formula, symmetry, case, theory, remark, formation energy E_f [eV]
Ti3Co2Pd2As4, Pm, "neutral Pd vacancy (10-fold site), 33-atom cell, from the pure elements", PET-OMat-S (machine-learned potential), -, 0.9
Ca4Cu3Al, Pmm2, "v_Al⁰, relative to the pure elements, supercell of 32 atoms", optB88-vdW, -, 0.8
Na2ScCrSe4, P2/m, "v_Na⁰ (site 1 of 2), relative to the pure elements, supercell of 32 atoms", MACE-MPA-0 (machine-learned potential), -, 1.8
ZrTa2WC4, I-4m2, "v_Zr⁰, relative to the pure elements, supercell of 32 atoms", DFT-PBEsol, -, 4.7
Ca2Zn2Bi3, P-1, "Ca_Zn⁰ (site 2 of 2), relative to the pure elements, supercell of 28 atoms", PET-OMAD-S (machine-learned potential), -, -0.7
ordered NbAs0.375P0.625, Amm2, "v_Nb⁰ (site 6 of 6), relative to the pure elements, supercell of 32 atoms", DFT (r2SCAN), -, 4.2
Ta5NbRu6, C2/m, "v_Ru⁰ (next to 2 Nb, 5 Ru and 6 Ta), relative to the pure elements, supercell of 24 atoms", DFT-PBEsol, -, 2.5
SrMgGaGe2, I-4m2, "neutral Ge vacancy, 25-atom cell, from the pure elements", hybrid DFT (HSE06), doubtful: it includes the strain energy of another functional's geometry, 0.2
AcOCl, P4/nmm, "neutral O vacancy, 24-atom cell, from the pure elements", hybrid DFT (HSE06), doubtful: it includes the strain energy of another functional's geometry, 6.8
La2Ag3CuSn4, P-4m2, "Sn_Ag⁰ (4-fold site), relative to the pure elements, supercell of 30 atoms", DFT (r2SCAN), doubtful, 0.8
GaAl5P4As2, P3m1, "v_P⁰ (site 4 of 4), relative to the pure elements, supercell of 36 atoms", MACE-MPA-0+D3(BJ) (machine-learned potential), -, 3.6
Fe7Ni, R-3m, "v_Fe⁰ (site 3 of 4), 32-atom simulation cell, Fe-rich chemical potentials", optPBE-vdW, doubtful: it includes the strain energy of another functional's geometry, 1.6
Hf2NbSiC4, Pmc21, "v_Hf⁰ (site 1 of 2), relative to the pure elements, supercell of 32 atoms", mBEEF, doubtful: it includes the strain energy of another functional's geometry, 4.9
Sc3Ti5N8, R-3m, "Ti_Sc⁰, relative to the pure elements, supercell of 32 atoms", DFT (r2SCAN), -, 0.6
Sc3ZnAl3Ge2, P31m, "Sc_i⁰, relative to the pure elements, supercell of 27 atoms", DFT-PBEsol, -, 3.5
BeHgZn2Te4, I-4, "Cu_i⁰, relative to the pure elements, supercell of 32 atoms", OFR2, doubtful: it includes the strain energy of another functional's geometry, 1.9
In7P2Sb5, Cm, "neutral In-on-Sb antisite (site 4 of 5), 42-atom cell, from the pure elements", vdW-DF-cx, doubtful: it includes the strain energy of another functional's geometry, 1.3
Ba2GaSi3, Fmmm, "v_Ga⁰, relative to the pure elements, supercell of 24 atoms", PET-OMat-S (machine-learned potential), -, 0.7
MgCd5S2Te4, Cm, "Mg_i⁰, relative to the pure elements, supercell of 24 atoms", DFT (r2SCAN), -, 0.8
RuPtNi2Al2, P4mm, "v_Ru⁰, relative to the pure elements, supercell of 24 atoms", DFT (r2SCAN), -, 1.0
Co3In7, Im-3m, "v_In⁰ (7-fold site), 40-atom simulation cell, In-rich chemical potentials", DFT (r2SCAN), -, 0.9
CsKZn2As2, P-3m1, "As_i⁰, relative to the pure elements, supercell of 24 atoms", PET-OMAD-S+D3(BJ) (machine-learned potential), -, 1.4
Sb4STe5, -, "neutral Te vacancy (site 5 of 5) in a sheet, 20-atom cell, from the pure elements", DFT-PBEsol, -, 1.2
Cu3VS2Te2, Cmm2, "neutral antisite vanadium on the Te sublattice, relative to the pure elements, supercell of 32 atoms", DFT (r2SCAN), -, 4.1
Ga4NAs3, Amm2, "neutral As vacancy (site 2 of 2), 32-atom cell, from the pure elements", r²SCAN+SOC, doubtful: it includes the strain energy of another functional's geometry, 1.9
CsRbHgSn, Amm2, "v_Hg⁰, relative to the pure elements, supercell of 32 atoms", MACE-MPA-0 (machine-learned potential), -, 0.8
Co2Al3, I4/mmm, "v_Co⁰, 25-atom simulation cell, Al-rich chemical potentials", rMS-RPBEl, doubtful: it includes the strain energy of another functional's geometry, 0.1
Cs2CdS2, Ibam, "neutral Cd vacancy, 50-atom cell, from the pure elements", DFT (r2SCAN), -, 4.0
In2GaAlSb4, Pm, "v_In⁰ (site 3 of 4), relative to the pure elements, supercell of 32 atoms", PET-OMAD-S (machine-learned potential), -, 2.2
FeCoGa, I4mm, "Fe_Co⁰, relative to the pure elements, supercell of 27 atoms", DFT-PBEsol, -, 0.0
CsAgCl3, I4/mmm, "Ag_Cl⁰ (5-fold site), relative to the pure elements, supercell of 40 atoms", hybrid DFT (HSE06), doubtful: it includes the strain energy of another functional's geometry, 0.7
RhPd2Cu5, I4/mmm, "neutral Pd vacancy, 32-atom cell, from the pure elements", hybrid DFT (HSE06), doubtful: it includes the strain energy of another functional's geometry, 1.3